First-principles data

- KAuCl2 [C2/m]: HISS+SOC computed direct band gap 5.797 eV
- Ba4AsBr5 [Immm]: r2SCAN+rVV10 computed band gap Eg 1.73 eV